{"formula": "La₆AsP₄Bi", "sg": "#12", "xc": "MS2", "calculated VBM–CBM gap [eV]": 0.00}
{"formula": "TiIrCu₄", "sg": "#216", "case": "biaxial ε∥ = -1.2%, (001) plane", "xc": "DFT (PBEsol)", "calculated VBM–CBM gap [eV]": 0.00}
{"formula": "YInF₆", "sg": "#148", "xc": "SCAN", "calculated VBM–CBM gap [eV]": 6.74}
{"formula": "NiCo₆Ge", "sg": "#187", "xc": "HISS", "calculated VBM–CBM gap [eV]": 0.00}
{"formula": "Ru2B3", "sg": "P63/mmc", "case": "at 15 GPa", "xc": "DFT (r2SCAN)", "calculated VBM–CBM gap [eV]": 0.00}
{"formula": "Ge₄SO₇", "sg": "#146", "xc": "hybrid DFT (HSE06)", "calculated VBM–CBM gap [eV]": 1.49}
{"formula": "VMoS2Se2", "sg": "C2/m", "xc": "r2SCAN+rVV10", "calculated VBM–CBM gap [eV]": 0.00}
{"formula": "Mg₂PtPd₃", "sg": "#65", "case": "biaxial ε∥ = +1.5%, (001) plane", "xc": "mBEEF", "calculated VBM–CBM gap [eV]": 0.00}